Simulation summary

| Formula | Symmetry | Case | Functional | Result | observed |
|---|---|---|---|---|---|
| ordered LiCl0.5Br0.5 | P3m1, trigonal | (11-20) face, 12.0 Å slab | HSE06 | VBM depth below vacuum 8.1 eV | - |
| MnP-type platinum silicide | - | (0 0 1) face, 15.0 Å slab | r²SCAN | WF 4.9 eV | PtSi (Pnma): work function = 4.97 eV |
| AgCu2Sn | P21/m, monoclinic | (0 1 0) face, 4.5 Å slab | PBE | specific surface energy 0.7 J m-2 | - |
| ordered Ga0.5Al0.5P | P3m1, trigonal | (11-20) face, 3.9 Å slab | LDA | conduction band minimum below the vacuum level 4.0 eV | - |